Simulation summary

HfZr₂PtAu₂Al₃ (space group Amm2); SevenNet-0 (machine-learned potential); heat of formation: -0.77 eV per atom
PbGeSi (space group P-3m1); MS2 (remark: doubtful: it includes the strain energy of another functional's geometry); heat of formation: 0.24 eV per atom
TaSn₄S₆Se₄ (space group P3m1); optB88-vdW; heat of formation: -0.49 eV per atom
ZnSn₂O₃ (space group P4mm); MACE-MPA-0 (machine-learned potential) (remark: doubtful: it includes the strain energy of another functional's geometry); heat of formation: -1.31 eV per atom